{"compound": "amorphous In-Zn oxide (In:Zn = 2:1)", "system": "O atom (bonded to 3 In and 1 Zn; 3.61 Å from the defect) at interstitial H (charge -1; as H on metal; nearest metals In at 1.9 Å, In at 1.9 Å, In at 2.5 Å, In at 3.1 Å and In at 3.4 Å)", "method": "LAK on r²SCAN geometries", "remark": "such values missed their lab check; a learned potential made the glass; the structure isn't a minimum in HSE06; usually not the lowest form at this charge; includes a lasting rearrangement of the glass", "quadrupole coupling C_Q of ¹⁷O [MHz]": -2.63}
{"compound": "a-GaZnO (Ga:Zn = 1:5)", "system": "O atom (bonded to 1 Ga and 2 Zn; 2.83 Å from the defect) at interstitial H (charge +1; as a hydroxyl; nearest metals Zn at 2.5 Å, Ga at 2.5 Å, Zn at 2.5 Å, Zn at 2.6 Å and Zn at 2.7 Å)", "method": "DFT (r2SCAN)", "remark": "such values missed their lab check; a learned potential made the glass", "quadrupole coupling C_Q of ¹⁷O [MHz]": 4.14, "field-gradient asymmetry η": 0.55}
{"compound": "amorphous In-Ga-Zn oxide (In:Ga:Zn = 1:2:1)", "system": "O atom (bonded to 1 In, 2 Ga and 1 Zn; 3.36 Å from the defect) at an O vacancy holding one H (charge -1; as H on metal; the missing O was bonded to 1 In and 2 Zn; nearest metals Zn at 1.7 Å, Zn at 1.9 Å, In at 2.3 Å, Ga at 3.3 Å and Ga at 3.7 Å)", "method": "LAK on r²SCAN geometries", "remark": "such values missed their lab check; a learned potential made the glass; metals trap two of the electrons, and in HSE06 such forms are almost never as stable as charge +1", "quadrupole coupling C_Q of ¹⁷O [MHz]": 2.20}
{"compound": "amorphous InGaZnO4", "system": "O atom (bonded to 1 In and 3 Zn; 3.72 Å from the defect) at an O vacancy (charge +2; the missing O was bonded to 1 In, 1 Ga and 2 Zn; nearest metals Zn at 2.2 Å, Zn at 2.4 Å, Ga at 2.5 Å, In at 2.6 Å and Ga at 3.5 Å)", "method": "HSE06 on r²SCAN geometries", "remark": "such values missed their lab check; a learned potential made the glass", "quadrupole coupling C_Q of ¹⁷O [MHz]": 3.58}
{"compound": "a-InGaO (In:Ga = 1:5)", "system": "O atom (bonded to 2 In and 1 Ga; 3.45 Å from the defect) at an O vacancy with one H 2.9 Å away (charge -1; as H on metal; the missing O was bonded to 4 Ga; the metals nearest to the vacant site are Ga at 1.4 Å, Ga at 1.5 Å, Ga at 2.4 Å, Ga at 3.5 Å and Ga at 3.8 Å)", "method": "LAK on r²SCAN geometries", "remark": "such values missed their lab check; a learned potential made the glass; metals trap two of the electrons, and in HSE06 such forms are almost never as stable as charge +1", "quadrupole coupling C_Q of ¹⁷O [MHz]": 4.75}
{"compound": "a-InGaO (In:Ga = 2:1)", "system": "O atom (bonded to 1 In and 2 Ga at 1.82 to 2.06 Å), pristine, quenched model 6", "method": "r²SCAN with semicore states", "remark": "such values missed their lab check; a learned potential made the glass", "quadrupole coupling C_Q of ¹⁷O [MHz]": 4.95}
{"compound": "a-InGaO (In:Ga = 1:2)", "system": "O atom (bonded to 2 In and 1 Ga at 1.84 to 2.29 Å), pristine, quenched model 8", "method": "LAK on r²SCAN geometries", "remark": "such values missed their lab check; a learned potential made the glass", "quadrupole coupling C_Q of ¹⁷O [MHz]": 4.96}
{"compound": "amorphous phase of In-Ga-Zn-O with 3:1:1 cation stoichiometry", "system": "O atom (bonded to 3 In and 1 Zn; 3.78 Å from the defect) at interstitial H (charge +1; as a hydroxyl; nearest metals In at 2.6 Å, Ga at 2.7 Å, In at 2.7 Å, In at 2.9 Å and In at 3.0 Å)", "method": "DFT (r2SCAN)", "remark": "such values missed their lab check; a learned potential made the glass", "quadrupole coupling C_Q of ¹⁷O [MHz]": 2.40, "field-gradient asymmetry η": 0.42}
{"compound": "amorphous phase of In-Ga-Zn-O with 1:4:1 cation stoichiometry", "system": "O atom (bonded to 1 In, 1 Ga and 1 Zn; 3.22 Å from the defect) at an O vacancy holding one H (charge +1; as H on metal; the missing O was bonded to 1 In, 1 Ga and 1 Zn; nearest metals Ga at 1.9 Å, In at 2.1 Å, Zn at 2.2 Å, Ga at 3.5 Å and Zn at 3.6 Å)", "method": "LAK on r²SCAN geometries", "remark": "such values missed their lab check; a learned potential made the glass", "quadrupole coupling C_Q of ¹⁷O [MHz]": 4.79}
{"compound": "amorphous In-Zn oxide (In:Zn = 5:1)", "system": "O atom (bonded to 2 In and 2 Zn; 3.44 Å from the defect) at an O vacancy holding one H (charge +1; as H on metal; the missing O was bonded to 2 In and 1 Zn; nearest metals Zn at 1.9 Å, In at 2.2 Å, In at 2.5 Å, Zn at 3.2 Å and In at 3.2 Å)", "method": "DFT (r2SCAN)", "remark": "such values missed their lab check; a learned potential made the glass", "quadrupole coupling C_Q of ¹⁷O [MHz]": 3.29, "field-gradient asymmetry η": 0.27}
{"compound": "amorphous phase of In-Ga-Zn-O with 4:2:3 cation stoichiometry", "system": "O atom (bonded to 3 In and 1 Zn; 3.60 Å from the defect) at an O vacancy (charge +2; the missing O was bonded to 2 In, 1 Ga and 1 Zn; nearest metals In at 2.1 Å, Zn at 2.3 Å, Ga at 2.5 Å, In at 2.7 Å and In at 3.4 Å)", "method": "LAK on r²SCAN geometries", "remark": "such values missed their lab check; a learned potential made the glass", "quadrupole coupling C_Q of ¹⁷O [MHz]": -1.49}
{"compound": "amorphous Ga-Zn oxide (Ga:Zn = 5:1)", "system": "O atom (bonded to 3 Ga at 1.85 to 1.91 Å), defect-free, quenched sample 8", "method": "r²SCAN with semicore states", "remark": "such values missed their lab check; a learned potential made the glass", "quadrupole coupling C_Q of ¹⁷O [MHz]": 6.41}
{"compound": "amorphous phase of In-Ga-Zn-O with 4:1:1 cation stoichiometry", "system": "O atom (bonded to 2 In and 1 Ga; 3.20 Å from the defect) at an O vacancy (charge 0; the missing O was bonded to 3 In; nearest metals In at 1.7 Å, In at 2.1 Å, In at 2.5 Å, In at 3.1 Å and In at 3.1 Å)", "method": "DFT (r2SCAN)", "remark": "such values missed their lab check; a learned potential made the glass; it may ionize in a larger cell", "quadrupole coupling C_Q of ¹⁷O [MHz]": 4.68, "field-gradient asymmetry η": 0.74}
{"compound": "amorphous In-Ga-Zn oxide (In:Ga:Zn = 2:1:3)", "system": "O atom (bonded to 1 In, 1 Ga and 1 Zn at 1.87 to 2.06 Å), defect-free, quenched sample 4", "method": "LAK on r²SCAN geometries", "remark": "such values missed their lab check; a learned potential made the glass", "quadrupole coupling C_Q of ¹⁷O [MHz]": 5.81}
{"compound": "amorphous Ga-Zn oxide (Ga:Zn = 2:1)", "system": "O atom (bonded to 2 Ga and 1 Zn; 3.08 Å from the defect) at interstitial H (charge -1; as a hydroxyl; nearest metals Ga at 2.4 Å, Zn at 2.7 Å, Ga at 2.7 Å, Ga at 3.0 Å and Zn at 3.1 Å)", "method": "HSE06 on r²SCAN geometries", "remark": "such values missed their lab check; a learned potential made the glass; metals trap two of the electrons", "quadrupole coupling C_Q of ¹⁷O [MHz]": 5.17}
{"compound": "a-GaZnO (Ga:Zn = 1:1)", "system": "O atom (bonded to 1 Ga and 3 Zn; 3.16 Å from the defect) at an O vacancy (charge 0; the missing O was bonded to 2 Ga and 1 Zn; nearest metals Ga at 1.6 Å, Zn at 1.7 Å, Ga at 2.8 Å, Zn at 3.0 Å and Ga at 3.2 Å)", "method": "LAK on r²SCAN geometries", "remark": "such values missed their lab check; a learned potential made the glass; the sign means little, as η is near 1", "quadrupole coupling C_Q of ¹⁷O [MHz]": 3.17}
{"compound": "amorphous phase of In-Ga-Zn-O with 3:2:1 cation stoichiometry", "system": "O atom (bonded to 2 In and 1 Ga; 3.09 Å from the defect) at an O vacancy holding two H (charge +2; as one H on metal and a hydroxyl; the missing O was bonded to 2 In and 1 Ga; nearest metals In at 2.0 Å, In at 2.1 Å, Ga at 2.8 Å, Ga at 3.0 Å and Ga at 3.4 Å)", "method": "DFT (r2SCAN)", "remark": "such values missed their lab check; a learned potential made the glass", "quadrupole coupling C_Q of ¹⁷O [MHz]": 4.76, "field-gradient asymmetry η": 0.31}
{"compound": "amorphous phase of In-Ga-Zn-O with 2:3:1 cation stoichiometry", "system": "O atom (bonded to 3 In and 1 Zn; 2.74 Å from the defect) at an O vacancy holding one H (charge +1; as H on metal; the missing O was bonded to 1 In, 1 Ga and 2 Zn; nearest metals Zn at 1.9 Å, Zn at 2.0 Å, Ga at 2.1 Å, In at 2.4 Å and In at 3.3 Å)", "method": "LAK on r²SCAN geometries", "remark": "such values missed their lab check; a learned potential made the glass", "quadrupole coupling C_Q of ¹⁷O [MHz]": 1.43}
{"compound": "a-GaZnO (Ga:Zn = 1:2)", "system": "O atom (bonded to 4 Zn; 2.94 Å from the defect) at an O vacancy (charge +2; the missing O was bonded to 1 Ga and 2 Zn; nearest metals Zn at 2.3 Å, Zn at 2.6 Å, Ga at 2.9 Å, Zn at 3.1 Å and Zn at 3.1 Å)", "method": "HSE06 on r²SCAN geometries", "remark": "such values missed their lab check; a learned potential made the glass", "quadrupole coupling C_Q of ¹⁷O [MHz]": 1.39}
{"compound": "amorphous In-Zn oxide (In:Zn = 1:1)", "system": "O atom (bonded to 3 In and 1 Zn; 2.87 Å from the defect) at an O vacancy holding one H (charge +1; as H on metal; the missing O was bonded to 3 In and 1 Zn; nearest metals Zn at 1.8 Å, In at 2.2 Å, In at 2.3 Å, In at 2.8 Å and In at 2.9 Å)", "method": "HSE06 on r²SCAN geometries", "remark": "such values missed their lab check; a learned potential made the glass", "quadrupole coupling C_Q of ¹⁷O [MHz]": 1.21}
{"compound": "amorphous phase of In-Ga-Zn-O with 1:1:4 cation stoichiometry", "system": "O atom (bonded to 4 Zn; 2.53 Å from the defect) at an O vacancy with one H 4.2 Å away (charge -1; as H on metal; the missing O was bonded to 4 Zn; the metals nearest to the vacant site are Zn at 1.5 Å, Zn at 1.7 Å, In at 2.1 Å, Zn at 2.7 Å and Zn at 3.3 Å)", "method": "LAK on r²SCAN geometries", "remark": "such values missed their lab check; a learned potential made the glass; it may ionize in a larger cell; metals trap two of the electrons, and in HSE06 such forms are almost never as stable as charge +1", "quadrupole coupling C_Q of ¹⁷O [MHz]": -1.18}
{"compound": "a-InZnO (In:Zn = 1:2)", "system": "O atom (bonded to 2 In and 2 Zn; 2.08 Å from the defect) at an O vacancy holding two H (charge +2; as one H on metal and a hydroxyl; the missing O was bonded to 1 In and 3 Zn; nearest metals Zn at 1.7 Å, In at 1.9 Å, Zn at 2.2 Å, Zn at 2.7 Å and In at 3.3 Å)", "method": "LAK on r²SCAN geometries", "remark": "such values missed their lab check; a learned potential made the glass", "quadrupole coupling C_Q of ¹⁷O [MHz]": 1.46}
{"compound": "amorphous phase of In-Ga-Zn-O with 5:1:6 cation stoichiometry", "system": "O atom (bonded to 1 In and 2 Zn; 2.85 Å from the defect) at an O vacancy holding one H (charge +1; as H on metal; the missing O was bonded to 3 In and 1 Ga; nearest metals Ga at 1.7 Å, In at 2.4 Å, In at 2.4 Å, In at 2.8 Å and Zn at 3.5 Å)", "method": "DFT (r2SCAN)", "remark": "such values missed their lab check; a learned potential made the glass", "quadrupole coupling C_Q of ¹⁷O [MHz]": 4.37, "field-gradient asymmetry η": 0.59}
{"compound": "amorphous Ga2O3 (a-Ga2O3)", "system": "O atom (bonded to 3 Ga; 3.21 Å from the defect) at an O vacancy (charge +2; the missing O was bonded to 3 Ga; nearest metals Ga at 1.6 Å, Ga at 2.1 Å, Ga at 2.2 Å, Ga at 3.1 Å and Ga at 3.3 Å)", "method": "DFT (r2SCAN)", "remark": "such values missed their lab check; a learned potential made the glass; includes a lasting rearrangement of the glass", "quadrupole coupling C_Q of ¹⁷O [MHz]": 5.61, "field-gradient asymmetry η": 0.39}